{"formula": "Li2HfF6", "sg": "P-31m", "case": "at 3 GPa", "xc": "r2SCAN+SOC", "computed smallest direct gap [eV]": 8.380}